Simulation summary

- coincidence interface of Cu(001) with TiN(001), near-coincidence 13:9 cell, rotated through 33.7°, TiN layer under 1.5% and 1.5% in-plane strain: DFT-PBEsol (remark: not checked against measurements; an idealized interface) work of separation for cleavage within the Cu, with its interfacial layer left attached 3.00 J m⁻²